In the lab, MgO (Fm-3m) shows an ionisation energy of 6.7 eV (MIES). PBEsol+D3(BJ) gives the (110) face of periclase (magnesia) (9.0 Å film) an ionization energy of 4.73 eV.
r²SCAN predicts that CsMgCl₃ (cesium magnesium trichloride) in No. 166 has an energy of formation of -2.26 eV/atom.
vdW-DF gives a two-dimensional (2D) nanosheet of brucite-type H₂FeO₂ (2 layers) a largest spin moment on one atom of 3.654 μB.
RPBE gives Be3 S1 Se2 Te1 Zn1 in No. 8 a hole mass (harmonic mean over directions) of 0.363 m_e and an energy of mixing from Be3ZnSSe3 and Be3ZnSTe3 in the R3m structure of 19.23 meV/atom.
PBEsol predicts that the (10-10) surface of CoPd in R-3m (3.8 Å film) has a surface energy of 2.11 J/m2.
r2SCAN+D3(BJ) predicts that Hf2Zr2NbN5 in R3m has a density of states within about 0.4 eV of the Fermi level of 0.318 states/eV per atom.
MACE-MPA-0 (machine-learned potential) predicts that Ag2 Cr3 S2 Se4 Te1 in No. 143 (remark: doubtful: the cell and its end members may not have kept one structure) has an energy of mixing from Ag2Cr3S6Te and Ag2Cr3Se6Te in the P-62m structure of 1.318 meV/atom.
MACE-MPA-0 (machine-learned potential) predicts that ordered HfSTe₀.₇₅Se₀.₂₅ in No. 8 (remark: doubtful: it includes the strain energy of another functional's geometry) has an energy of mixing from HfSSe and HfSTe in the P21/m structure of 2.185 meV/atom.
PBE gives B_C (next to 3 Mo and 3 Nb) in C3 Mo1 Nb1 W1 in No. 156 (1 in 12) a lattice constant a of 2.966 Å, a lattice constant c of 8.600 Å, a mean distance from the doped site to its 6 nearest neighbours of 2.257 Å and a change in volume per atom of 0.796 %.
SevenNet-0 (machine-learned potential) predicts that the (100) surface of CoNiGe2 in Pmn21 (3.4 Å film) has a surface energy of 0.91 J/m2.
MACE-MPA-0 (machine-learned potential) gives neutral Vac_O (site 1 of 3) in ordered Ge₀.₇₅Si₀.₂₅O₂ in No. 71 (36-atom cell, from the pure elements) a defect formation energy of 4.58 eV.
PBE gives neutral Al_Cu in khatyrkite (Al₂Cu) (24-atom cell, Al-rich) a defect formation energy of 0.31 eV.